Simulation summary

RuNiAl2 (Fm-3m) / PBE / length of lattice vector a 5.898 Å
hexagonal titanium dioxide (P6$_{2}$22) / PBEsol / length of lattice vector a 5.706 Å / c 6.267 Å / density 2.252 g cm⁻³ / average nearest-neighbor distance ⟨d$_{NN}$⟩ 1.806 Å / smallest interatomic separation 1.806 Å [observed: TiO2 (phase not stated): density 4.26 g/cm³]
orthorhombic TaIrSi$_{2}$ (Pmn2$_{1}$) / PBE / length of lattice vector a 4.126 Å / length of lattice vector b 5.602 Å / c 5.029 Å / density 12.27 g cm⁻³ / average nearest-neighbor distance ⟨d$_{NN}$⟩ 2.543 Å / smallest interatomic separation 2.520 Å
wurtzite gallium arsenide (P6$_{3}$mc), $\mathrm{Al_{Ga}}$, 1 in every 24 substituted / PBE / length of lattice vector a 4.063 Å / c 6.697 Å / avg. dopant–NN distance (4 neighbors) 2.484 Å / atomic volume change ΔΩ/Ω$_{0}$ -0.072 %
tetragonal tungsten digermanide (I4/mmm) / PBEsol / length of lattice vector a 3.305 Å / c 8.204 Å [observed: a = 3.32, c = 8.192 Å (MoSi2 type, Ge-rich limit of homogeneity range, quenched from 77 kbar synthesis, X-ray powder diffraction)]
orthorhombic Hf$_{2}$ZrTiO$_{8}$ (C222), $\mathrm{S_{O}}$ (next to 1 Hf, 1 Ti and 1 Zr), 1 in every 32 substituted / PBEsol / length of lattice vector a 5.571 Å / length of lattice vector b 10.41 Å / c 5.579 Å / avg. dopant–NN distance (3 neighbors) 2.420 Å / atomic volume change ΔΩ/Ω$_{0}$ 1.126 %
rhombohedral ScGaAl$_{2}$O$_{6}$ (R3) / PBE / length of lattice vector a 5.088 Å / c 13.53 Å
hexagonal TiSSe (P-6m2) / PBE+D3(BJ) / length of lattice vector a 3.376 Å / c 11.94 Å
rhombohedral Ba$_{3}$SrSi$_{8}$ (R32) / PBEsol / length of lattice vector a 9.347 Å / c 11.53 Å
monoclinic Cu$_{2}$PbO$_{2}$ (C2/c), $\mathrm{Zn_{Cu}}$ (site 2 of 2), 25% Zn-doped / PBE / length of lattice vector a 8.362 Å / length of lattice vector b 8.309 Å / c 6.145 Å / atomic volume change ΔΩ/Ω$_{0}$ 1.473 %
trigonal In$_{3}$Al$_{3}$N$_{4}$P$_{2}$ (P3m1), $\mathrm{Ge_{Al}}$ (next to 3 N), 11.1% Ge-doped / r2SCAN / length of lattice vector a 3.541 Å / c 17.89 Å / avg. dopant–NN distance (3 neighbors) 2.497 Å / atomic volume change ΔΩ/Ω$_{0}$ 1.376 %
ZnHgI4 (P-4m2) / PBE+D3(BJ) / length of lattice vector a 4.255 Å / c 12.52 Å / density 5.667 g cm⁻³ / average nearest-neighbor distance ⟨d$_{NN}$⟩ 2.737 Å / average distance d$_{avg}$ from Zn to the 4 nearest atoms 2.648 Å
hexagonal Cu$_{3}$Sn (P6$_{3}$/mmc) / PBE / length of lattice vector a 5.605 Å / c 4.308 Å / density 8.765 g cm⁻³ / average nearest-neighbor distance ⟨d$_{NN}$⟩ 2.649 Å / smallest interatomic separation 2.611 Å [observed: Cu3Sn (orthorhombic Cu3Ti type, Pmmn): density 8.9 g/cm³]
MgAl2O4 (R3m) / PBE / length of lattice vector a 5.748 Å / c 14.20 Å
Co3Pt2Ni3 (Pmmm) / PBEsol / length of lattice vector a 3.587 Å / length of lattice vector b 3.638 Å / c 7.187 Å
CuPt-ordered InGaSb$_{2}$, biaxially strained by -1.5% in the (0001) plane ({111} in cubic notation) / PBEsol / length of lattice vector a 4.400 Å / c 22.14 Å